Crystal	Symmetry	measured	Method	Result
TlLu7Ge4O20	Pc	-	DFT (r2SCAN)	theoretical density 7.79 g cm⁻³; E_compound − E_competing phases 30 meV/atom; cohesive energy (E_coh) 6.16 eV per atom
AlHf4NaSb2N2	P63/mmc	-	r2SCAN+rVV10	theoretical density 9.68 g cm⁻³; E_compound − E_competing phases 182 meV/atom; cohesive energy (E_coh) 5.66 eV per atom; electronic DOS g(E_F) 0.36 per eV per atom
HfPr2S5	Pnma	-	DFT (r2SCAN)	theoretical density 5.93 g cm⁻³; E_compound − E_competing phases -28 meV/atom
Al32Na5Ge4	P4mm	-	r2SCAN+rVV10	theoretical density 2.87 g cm⁻³; E_compound − E_competing phases 29 meV/atom; cohesive energy (E_coh) 3.50 eV per atom; electronic DOS g(E_F) 0.30 per eV per atom
TaGe2	I4/mmm	TaGe2 (CrSi2 type, P6222): density = 11.392 g/cm³ (X-ray density)	DFT (r2SCAN)	theoretical density 11.22 g cm⁻³; E_compound − E_competing phases 77 meV/atom; cohesive energy (E_coh) 5.38 eV per atom; electronic DOS g(E_F) 0.25 per eV per atom
TaAcO4	Cmc21	-	DFT (r2SCAN)	theoretical density 9.18 g cm⁻³; E_compound − E_competing phases -86 meV/atom; cohesive energy (E_coh) 7.34 eV per atom
Ni6Re4Nb2P11S2	R3m	-	DFT (r2SCAN)	theoretical density 7.90 g cm⁻³; E_compound − E_competing phases 90 meV/atom; cohesive energy (E_coh) 5.10 eV per atom; electronic DOS g(E_F) 0.42 per eV per atom
HfGe2Se2	P4/nmm	-	r2SCAN+rVV10	theoretical density 7.99 g cm⁻³; cohesive energy (E_coh) 4.69 eV per atom; electronic DOS g(E_F) 0.143 per eV per atom
ScLu3O6	R-3	-	DFT (r2SCAN)	theoretical density 8.44 g cm⁻³; E_compound − E_competing phases 51 meV/atom; cohesive energy (E_coh) 7.22 eV per atom
Sc8Se3S4	C2/m	-	DFT (r2SCAN)	theoretical density 4.07 g cm⁻³; E_compound − E_competing phases 71 meV/atom; cohesive energy (E_coh) 5.27 eV per atom; electronic DOS g(E_F) 0.45 per eV per atom
GaZn2AsS2	Imm2	-	DFT (r2SCAN)	theoretical density 4.55 g cm⁻³; E_compound − E_competing phases 24 meV/atom; cohesive energy (E_coh) 3.21 eV per atom
Y4Rh3O4(OH)2Se2S2	P-3m1	-	r2SCAN+D4	theoretical density 6.08 g cm⁻³; E_compound − E_competing phases 102 meV/atom; electronic DOS g(E_F) 0.19 per eV per atom